Calculated properties

Calculations on rhombohedral InF3 (R-3c, no. 167) with GGA-PBEsol yield a computed widest DOS gap near the Fermi level E_F of 4.207 eV and a computed energy separation between the highest filled and lowest empty states of 4.207 eV. Measurements on it find a band gap of 8.2 eV.
Calculations on an Al_{Sc}^0 center in trigonal YScAlN3 (P3m1, no. 156) (24-atom supercell) with HSE yield a computed widest DOS gap near the Fermi level E_F of 1.510 eV and a computed energy separation between the highest filled and lowest empty states of 1.510 eV.
With GGA-PBEsol, we obtain for an In_{Al}^0 center in orthorhombic ordered In0.5Al0.5P0.5Sb0.5 (Pmm2, no. 25) (32-atom supercell) a computed widest DOS gap near the Fermi level E_F of 0.238 eV and a computed energy separation between the highest filled and lowest empty states of 0.238 eV.
With GGA-PBEsol, we obtain for a neutral Si vacancy (site 2 of 2) in ScSi2NbO8 (I-4m2) (36-atom cell) a computed widest DOS gap near the Fermi level E_F of 1.608 eV and a computed energy separation between the highest filled and lowest empty states of 1.608 eV.
Calculations on SnSiC2 (P3m1) with rSCAN yield a computed widest DOS gap near the Fermi level E_F of 1.539 eV and a computed energy separation between the highest filled and lowest empty states of 1.539 eV.
With HSEsol, we obtain for trigonal ordered Ge0.875Si0.125 (P3m1, no. 156) a computed widest DOS gap near the Fermi level E_F of 0.687 eV and a computed energy separation between the highest filled and lowest empty states of 0.687 eV.
Calculations on a F_{O} center (site 2 of 7) in triclinic ScInSiGeO7 (P1, no. 1) (1 in every 21 substituted) with r²SCAN yield a computed widest DOS gap near the Fermi level E_F of 3.158 eV and a computed energy separation between the highest filled and lowest empty states of 0.000 eV.
With optB88-vdW, we obtain for CaB2SnO6 (R-3) a computed widest DOS gap near the Fermi level E_F of 3.584 eV and a computed energy separation between the highest filled and lowest empty states of 3.584 eV.